First-principles data

formula, symmetry, system, functional, remark, result
bare GaAs (001) face with the α variant of the centered 4×4 reconstruction, -, "reaction H2S(g) → SH* + H* (dissociative adsorption; SH goes to the Ga atom and H to the As atom) at the two atoms of one dimer (bare Ga and bare As), at the center dimer of a dimer block, 1.28 nm² supercell", transition-state theory on rev-vdW-DF2//r²SCAN+rVV10, r2SCAN+rVV10 missed its lab check on barriers, "log rate (base 10, s⁻¹ per free site) with the gas at 1 Torr as the initial state, at 400 °C 0.9; log rate (base 10, s⁻¹ per free site) with the gas at 1 Torr as the initial state, at 550 °C 1.2; log rate (base 10, s⁻¹ per free site) with the gas at 1 Torr as the initial state, at 700 °C 1.5; log10 k_ads→TS (k in s⁻¹) at 400 °C 7.3; log10 k_ads→TS (k in s⁻¹) at 550 °C 8.2; log10 k_ads→TS (k in s⁻¹) at 700 °C 8.8"
"amorphous multicomponent oxide with In, Ga and Zn cations in a mole ratio of 3:2:1", -, "O atom (bonded to 1 In, 1 Ga and 1 Zn at 1.82 to 2.14 Å) (the lower in coupling of 2 such), pristine structure from quench run 6", DFT (r2SCAN), such values missed their lab check; a learned potential made the glass, ¹⁷O NMR quadrupolar coupling parameter C_Q 4.57 MHz; asymmetry parameter of the nuclear quadrupole interaction 0.55
rutile SnO2, P42/mnm, "Pt on Sn's site, charge +1, spin 1/2, about D2h symmetry, nucleus: Pt with 6 O at 1.94 to 2.00 Å, part of the defect and with the most spin", hybrid DFT (HSE06), "transition-metal guests' couplings missed their lab check; much of the isotropic part may be the PAW potential's error; the orbital term is left out, and may be large", isotropic hyperfine interaction a_iso with platinum-195 -562 MHz
single Al atom on free-standing ML 1T-SnS2 with a top-bottom S vacancy pair at the shortest possible separation, -, -, r²SCAN+rVV10, this method missed its lab check; a lower state that displaces an atom of the sheet isn't counted, "binding energy at the most stable site, relative to the free atom (positive = bound) 3.62 eV; most favourable site energy per Al atom relative to bulk Al 0.11 eV"
(001)-oriented monoclinic HfO2 after surface hydroxylation (7.6 × 10¹⁴ OH/cm² in bridging sites), -, "N atom (in C4H12HfN2; bonded to 2 C and Hf, and to Hf of the surface) of the adsorbed product of the step O-H* + O-Hf(NMe2)3* → (O)2Hf(NMe2)2* + HNMe2 (earlier: Hf(NMe2)4 binds at O-H and loses NMe2 as HNMe2), at a coverage of 0.95/nm²", PBEsol ΔSCF on r²SCAN+rVV10 geometries, "its lab check passed, but had no case like this; the product may have lower forms", BE(N 1s) relative to E_vac of the surface prior to adsorption (single-line experimental calibration) 403.15 eV
Ag (silver), Fm-3m, "free-standing (111) slab, 1.19 nm thick,, thickness: 5 atomic layers, adsorbate: F (ordered, top side only), coverage: 6.9 atoms/nm²", PBEsol on rescaled r²SCAN geometries, -, DOS(EF) normalised by the number of atoms in the conductor 0.302 states/(eV atom)
wurtzite AlN, P63mc, "C on N's site next to a vacancy of N, charge +1, Cs symmetry, local vibrational mode: the only one, mainly a stretch of Al-C", RPBE at r²SCAN's lattice, may lie within the host's longitudinal optical band, harmonic vibrational frequency 893 1/cm
"chlorinated α-Al2O3(0001) surface: 5.1 terminal Cl per nm², 5.1 bridging OH per nm²", -, "reaction O-H* + Si2Cl6 → O-Si(SiCl3)Cl2* + HCl (first ligand exchange; SiCl3 = trichlorosilyl), 1.37 nm² supercell", r²SCAN+rVV10, -, zero-point energy correction to the activation barrier from the adsorbed state -0.04 eV; zero-point energy of the transition state relative to that of the isolated reactants -0.03 eV; ZPE(adsorbed pre-reaction complex) − ZPE(separated reactants) 0.01 eV; ZPE(separated products) − ZPE(separated reactants) -0.13 eV
amorphous In-Ga-Zn oxide (In:Ga:Zn = 2:1:1), -, O atom (of those within 4 Å) whose 1s level changes most at an O vacancy (charge 0), HSE06 ΔSCF on r²SCAN geometries, not checked against measurements; a learned potential made the glass; some sites may ionize in a larger cell; some sites include a lasting rearrangement of the glass, "O 1s core-level shift (CLS) averaged over 33 sites and referenced to the mean O binding energy in the defect-free film -0.06 eV; ΔBE(O 1s) relative to the O mean in the defect-free film (min of 33 sites) -0.75 eV; O 1s core-level binding energy shift relative to the O average in the defect-free film (maximum over 33 sites) 0.71 eV; 1σ scatter in ΔEB(O 1s) over 33 sites 0.37 eV; O 1s XPS binding-energy shift from the element's average in the defect-free film (mean over the 6 sites with a bonding environment of 2 In, 1 Ga and 1 Zn) 0.19 eV"
(0001)-oriented LaF3 surface, -, "ligand transfer F* + SiF2Cl2 → Cl* + SiF3Cl, which hands Cl to a top La atom (originally bonded to 9 F), 1.33 nm² surface cell", RPBE//r²SCAN+rVV10, not checked against measurements; other bonds change too, reaction energy from the deepest bound state found to the separated products -0.35 eV
otherwise clean GaSb(110), -, "reaction H* + H* → H2(g) (recombinative desorption) at two top atoms that face each other across a trough (Ga-H and Sb-H), 1.58 nm² cell", transition-state theory on r²SCAN+rVV10, this method missed its lab check on barriers, lg(k/s⁻¹) at 400 °C 8.6; lg(k/s⁻¹) at 550 °C 9.4; lg(k/s⁻¹) at 700 °C 9.9
reaction Ir(MeCp)(cod)* → Ir(MeCp)* + cod* on Ir(111) precovered with 5.0 O per nm², -, "1.61 nm² cell, cod: 1,5-cyclooctadiene", harmonic transition-state theory on rev-vdW-DF2, "this method missed its lab check on clean surfaces' barriers; the barrier may be too high, as the path starts above the reactants' lowest state; DFT didn't follow the whole path; may be too fast, as any rise to the separated fragments isn't counted", "log₁₀ of the forward rate constant kf (s⁻¹) at 200 °C -9.5; log₁₀ of the forward rate constant kf (s⁻¹) at 300 °C -5.5; log₁₀ of the forward rate constant kf (s⁻¹) at 400 °C -2.7; log10(reaction probability per collision from the gas) at 300 °C, site blocking by the layer ignored -10.8"
amorphous In-Zn-O with In:Zn = 5:1, -, "O atom (neighbours In at 2.22 Å (which has 6 O), In at 2.22 Å (5 O), In at 2.25 Å (6 O), In at 2.29 Å (5 O); 2.43 Å from the defect) at an O vacancy (charge +2; the missing O was bonded to 3 In; nearest metals In at 2.3 Å, In at 2.4 Å, In at 2.4 Å, In at 3.2 Å and In at 3.5 Å)", DFT (r2SCAN), "not checked against measurements; a learned potential made the glass; without the cell's charged background, about 0.2 eV higher per unit of positive charge; with the core hole its sign may differ", "O 1s binding energy shift in the initial-state approximation, relative to the O mean in the pristine film 0.53 eV; initial-state chemical shift of the O 1s XPS binding energy from the same atom's defect-free value 0.60 eV"
amorphous In-Ga-O with In:Ga = 2:1, -, "O atom (neighbours Ga at 1.81 Å (which has 4 O), In at 2.13 Å (5 O), In at 2.15 Å (7 O); 2.25 Å from the defect) at an O vacancy (charge +2; the missing O was bonded to 2 In and 2 Ga; nearest metals Ga at 2.2 Å, In at 2.6 Å, In at 2.7 Å, Ga at 2.7 Å and Ga at 3.4 Å)", r²SCAN with a full core hole, such values missed their lab check; a learned potential made the glass, O K-edge absorption onset shift relative to the same atom without the defect 0.01 eV; O K-edge XAS spectral centroid relative to that of the same atom in the absence of the defect -0.45 eV
gaseous NbF4(NEtMe), -, name: (ethylmethylamido)tetrafluoroniobium, G0W0@ωB97X-D3(BJ)//ωB97X-D3(BJ), not checked against measurements, "ionization energy of occupied level 7, counted from the highest, degenerate levels grouped 14.6 eV; ionization energy of occupied level 8, counted from the highest, degenerate levels grouped 14.9 eV; ionization energy of occupied level 9, counted from the highest, degenerate levels grouped 15.1 eV; ionization energy of occupied level 10, counted from the highest, degenerate levels grouped 15.2 eV; ionization energy of occupied level 11, counted from the highest, degenerate levels grouped 15.4 eV; ionization energy of occupied level 12, counted from the highest, degenerate levels grouped 15.6 eV"
"rearranged form of amorphous InGaZnO4 with OH, then modified (OH replaced by Cl: 3.4 per nm²)", -, "recoil ejection of InCl from the surface, kick along the outward normal to the group InCl as a whole, which has 4 In-O bonds to the surface and whose In lies 1.89 Å below the highest atom, 1.16 nm² cell at 0 K, one trajectory after a recoil of 14.02 eV, the departing fragment being the kicked atoms with any ligands that hung on them, less any that have broken away", r²SCAN molecular dynamics, a learned potential made the glass, Δz(t = 122.8 fs) of the outgoing fragment 3.51 angstrom; Δz(t = 157.3 fs) of the outgoing fragment 4.00 angstrom; Δz(t = 196.3 fs) of the outgoing fragment 4.51 angstrom